First-principles data

Compound & Space group & Functional & Result & experiment \\
\hline
tetragonal InLa5Te8 & #82 & r2SCAN+rVV10 shifted to the HSE06 gap & index of refraction at 589 nm for light polarized perpendicular to the c-axis 4.11; refractive index for 589 nm light polarised parallel to the c-axis 4.03 & - \\
hexagonal Br3FrNi & #194 & r2SCAN+U+rVV10 shifted to the HSE06 gap & index of refraction at 589 nm for light polarized perpendicular to the c-axis 1.94; refractive index for 589 nm light polarised parallel to the c-axis 1.97 & - \\
CuPS3 & C2/m & r2SCAN shifted to the HSE06 gap & refractive index n along [010] at λ = 589 nm 2.53; refractive index at 51° from [001] at a wavelength of 589 nm 2.74; refractive index at 589 nm in a direction 16° from the a axis 2.88 & - \\
TcSbO2F8 & P21/c & r2SCAN+rVV10 shifted to the HSE06 gap & refractive index at 21° from [001] at a wavelength of 589 nm 1.66; refractive index at 589 nm in a direction 57° from the a axis 1.72; refractive index n along [010] at λ = 589 nm 1.80 & - \\
trigonal BaF6SrZn & #163 & r2SCAN shifted to the HSE06 gap & index of refraction at 589 nm for light polarized perpendicular to the c-axis 1.45; refractive index for 589 nm light polarised parallel to the c-axis 1.44 & - \\
AlVMoO6 & P42nm & r2SCAN+U shifted to the HSE06 gap & index of refraction at 589 nm for light polarized perpendicular to the c-axis 2.79; refractive index for 589 nm light polarised parallel to the c-axis 2.83 & - \\
ZrNb(PO4)3 & R3c & r2SCAN shifted to the HSE06 gap & index of refraction at 589 nm for light polarized perpendicular to the c-axis 1.77; refractive index for 589 nm light polarised parallel to the c-axis 1.76 & - \\
tetragonal Ba3F2In2O5 & #139 & r2SCAN shifted to the HSE06 gap & index of refraction at 589 nm for light polarized perpendicular to the c-axis 1.90; refractive index for 589 nm light polarised parallel to the c-axis 1.87 & - \\
rhombohedral AlInO6Zn3 & #160 & r2SCAN shifted to the HSE06 gap & index of refraction at 589 nm for light polarized perpendicular to the c-axis 1.92; refractive index for 589 nm light polarised parallel to the c-axis 1.91 & - \\
monoclinic AgCrF6Sr & #14 & r2SCAN+U shifted to the HSE06 gap & refractive index at 26° from [001] at a wavelength of 589 nm 1.57; refractive index n along [010] at λ = 589 nm 1.58; refractive index at 589 nm in a direction 29° from the a axis 1.58 & - \\
LiO6Si2Ti pyroxene & - & r2SCAN+U shifted to the HSE06 gap & refractive index at 589 nm in a direction 48° from the a axis 1.74; refractive index n along [010] at λ = 589 nm 1.76; refractive index at 28° from [001] at a wavelength of 589 nm 1.77 & - \\
monoclinic Ga2Gd4O9 & #14 & r2SCAN shifted to the HSE06 gap & refractive index at 589 nm in a direction 35° from the a axis 1.92; refractive index at 53° from [001] at a wavelength of 589 nm 1.93; refractive index n along [010] at λ = 589 nm 1.94 & - \\
triclinic BeCl3H4N & #1 & r2SCAN+rVV10 shifted to the HSE06 gap & RI at 589 nm (vibration direction 34° from b) 1.67; refractive index at 589 nm in a direction 52° from the a axis 1.68; refractive index at 589 nm in a direction 40° from the a axis 1.69 & - \\
tetragonal F6Rb3Tl & #139 & r2SCAN shifted to the HSE06 gap & index of refraction at 589 nm for light polarized perpendicular to the c-axis 1.45; refractive index for 589 nm light polarised parallel to the c-axis 1.44 & - \\
orthorhombic AlBa3FO4 & #62 & r2SCAN shifted to the HSE06 gap & a-axis refractive index at 589 nm 1.84; refractive index n along [010] at λ = 589 nm 1.84; refractive index for 589 nm light polarised parallel to the c-axis 1.82 & - \\
monoclinic O6PuSr2U & #14 & r2SCAN+U shifted to the HSE06 gap & refractive index at 589 nm in a direction 49° from the a axis 2.20; refractive index n along [010] at λ = 589 nm 2.21; refractive index at 14° from [001] at a wavelength of 589 nm 2.25 & - \\
Pb2(AsF6)(HF2)F2 & P-1 & r2SCAN+rVV10 shifted to the HSE06 gap & RI at 589 nm (vibration direction 28° from b) 1.64; refractive index at 589 nm in a direction 50° from the a axis 1.65; refractive index at 34° from [001] at a wavelength of 589 nm 1.67 & - \\
triclinic C20H13N3OS & #2 & r2SCAN+rVV10 shifted to the HSE06 gap & refractive index at 589 nm in a direction 42° from the a axis 1.63; refractive index at 46° from [001] at a wavelength of 589 nm 2.18; RI at 589 nm (vibration direction 27° from b) 3.82 & - \\
monoclinic Br6CsPu2 & #12 & r2SCAN+rVV10 shifted to the HSE06 gap & refractive index n along [010] at λ = 589 nm 1.72; refractive index at 589 nm in a direction 25° from the a axis 1.86; refractive index at 26° from [001] at a wavelength of 589 nm 1.92 & - \\
C30H44N2O4 & P-1 & r2SCAN+rVV10 shifted to the HSE06 gap & refractive index at 42° from [001] at a wavelength of 589 nm 1.56; refractive index at 589 nm in a direction 36° from the a axis 1.77; RI at 589 nm (vibration direction 37° from b) 2.46 & - \\
monoclinic vanadium tribromide & #15 & r2SCAN+U+rVV10 shifted to the HSE06 gap & refractive index at 589 nm in a direction 26° from the a axis 2.11; refractive index n along [010] at λ = 589 nm 2.17; refractive index at 27° from [001] at a wavelength of 589 nm 2.36 & - \\
hexagonal trilithium arsenide & #194 & r2SCAN shifted to the HSE06 gap & index of refraction at 589 nm for light polarized perpendicular to the c-axis 2.90; refractive index for 589 nm light polarised parallel to the c-axis 2.98 & refractive index = 2.28 (at 589 nm, only one index listed), refractive index = 2.28 (at 589 nm) \\
SrBiF5 & C2/c & r2SCAN shifted to the HSE06 gap+SOC & refractive index at 31° from [001] at a wavelength of 589 nm 1.73; refractive index n along [010] at λ = 589 nm 1.75; refractive index at 589 nm in a direction 34° from the a axis 1.76 & - \\
rhombohedral Bi4Po3S3 & #160 & r2SCAN+rVV10 shifted to the HSE06 gap & index of refraction at 589 nm for light polarized perpendicular to the c-axis 5.71; refractive index for 589 nm light polarised parallel to the c-axis 5.29 & - \\
triclinic F8Hg2InK & #2 & r2SCAN shifted to the HSE06 gap & refractive index at 589 nm in a direction 47° from the a axis 1.60; refractive index at 589 nm in a direction 43° from the a axis 1.61; refractive index at 40° from [001] at a wavelength of 589 nm 1.68 & - \\
triclinic BiCaO6SrY & #2 & r2SCAN shifted to the HSE06 gap & index of refraction at 589 nm almost perpendicular to the ab-plane 2.02; refractive index at 589 nm in a direction 45° from the a axis 2.03; index of refraction at 589 nm along another principal axis inclined at 45° to a 2.05 & - \\
triclinic C17H13NO & #2 & r2SCAN+rVV10 shifted to the HSE06 gap & refractive index at 589 nm in a direction 16° from the a axis 1.61; RI at 589 nm (vibration direction 14° from b) 2.13; refractive index at 21° from [001] at a wavelength of 589 nm 2.33 & - \\
triclinic C16H20MnN6O8 & #2 & r2SCAN+rVV10 shifted to the HSE06 gap & refractive index at 589 nm in a direction 32° from the a axis 1.53; RI at 589 nm (vibration direction 52° from b) 1.93; refractive index at 44° from [001] at a wavelength of 589 nm 1.99 & - \\
monoclinic CrKTe3Zn & #11 & r2SCAN+rVV10 shifted to the HSE06 gap & refractive index n along [010] at λ = 589 nm 2.75; refractive index at 11° from [001] at a wavelength of 589 nm 2.94; refractive index at 589 nm in a direction 31° from the a axis 3.28 & - \\
orthorhombic CuO5TiZr & #19 & r2SCAN shifted to the HSE06 gap & a-axis refractive index at 589 nm 2.16; refractive index n along [010] at λ = 589 nm 2.29; refractive index for 589 nm light polarised parallel to the c-axis 2.15 & - \\
hexagonal AlLa3Se7Ti & #173 & r2SCAN+rVV10 shifted to the HSE06 gap & index of refraction at 589 nm for light polarized perpendicular to the c-axis 2.87; refractive index for 589 nm light polarised parallel to the c-axis 2.15 & - \\
trigonal FeGdO6Po & #163 & r2SCAN+U shifted to the HSE06 gap & index of refraction at 589 nm for light polarized perpendicular to the c-axis 2.24; refractive index for 589 nm light polarised parallel to the c-axis 2.12 & - \\